Simulation summary

Task: estimate the DFT-HSE06 result for Mg₃NiPd₂Ga₃ (space group No. 189) (remark: doubtful: it includes the strain energy of another functional's geometry).
Answer: E_form -0.58 eV/atom

Task: estimate the DFT-HSE06 result for a (101) slab of BaSc₄Al₅ (space group No. 123) (13.6 Å film).
Answer: workfunction 3.17 eV

Q: What does vdW-DF-C09 give for Sr2Pd4BiSb (space group C2/c)?
A: The DOS within ~0.4 eV of E_F is 0.442 states/eV per atom.

Task: estimate the DFT-PBEsol result for the point defect V_Al[0] (next to 2 Cu and 6 Ru) in NbRu₄CuAl₄ (space group No. 38) (40-atom cell).
Answer: DOS within ~0.4 eV of E_F 0.350 states/eV per atom